DFT results

We ran r2SCAN+rVV10 on cubic CO2 (space group Pa-3) and found that its energy relative to the P42/mnm structure is -9.35 meV/atom.